Simulation summary

GGA-PBEsol gives Li2CuAl [F-43m] a ρ(300 K) for 8 nm × 8 nm wire of 15.7 μΩ·cm and a phonon-limited resistivity–density product at 300 K of 19.8 μΩ cm g/cm³.
GGA-PBEsol gives La2Ge2S [R-3m] a ρ(300 K) for 8 nm × 8 nm wire of 54.7 μΩ·cm.